crystal, case, theory, remark, ¹⁷O C_Q [MHz]
a-InGaZnO4 model prepared by cooling at 3 K/ps, "O atom (bonded to 2 In and 1 Ga at 1.83 to 2.12 Å), defect-free, quenched sample 2", r2SCAN with semicore states, such values missed their lab check; a learned potential made the glass, 5.61